Computed values

SrCo2Pb2 [I4/mmm], on the lattice of SrCo2Sn2
functional: SevenNet-0 (machine-learned potential)
remark: doubtful: it relaxed to a cell whose proportions differ from the given one's by over 8%; without LO-TO splitting
maximum zone-center phonon frequency (no LO-TO splitting): 200 cm^-1